Computed values

We ran PBEsol on HSE06 geometries on N on O's site next to a vacancy of O in MgO (Fm-3m) (charge +2, spin 1/2, about C2 symmetry, nucleus: Mg with 4 O at 1.96 to 2.09 Å and 1 N at 2.07 Å, 2.07 Å from the atom with the most spin, mean of 2 alike) (remark: the isotropic part lacks core polarization) and found that its isotropic ²⁵Mg hyperfine coupling a is 4.27 MHz and its axial ²⁵Mg hyperfine coupling b (A∥ = a + 2b) is -0.23 MHz.